First-principles data

WO(P2O7) (C2/m), Cu(i), in the growth limit that most favours this defect by r²SCAN+rVV10 with HSE06 band edges (remark: further charges may be stable) → defect formation energy at mid-gap -0.53 eV
SrTeO4 (Pbcn), Cl(O), crystallographic site 8d, x/a = 0.21, y/b = 0.33, z/c = 0.13 by r²SCAN with HSE06 band edges (remark: further charges may be stable) → (+1/−1) charge transition level above the VBM 2.81 eV, (+1/−1) charge transition level below the CBM 1.51 eV
scheelite-type LaAsO4, As(i) by r²SCAN with HSE06 band edges → (+1/−1) charge transition level above the VBM 3.83 eV, (+1/−1) charge transition level below the CBM 2.44 eV, (−1/−3) charge transition level above the VBM 4.56 eV, (−1/−3) charge transition level below the CBM 1.72 eV
Zr1.5Ta0.5Si (I4/mcm), disordered solid solution by DFT (r2SCAN) → V/N 18.4 Å3/atom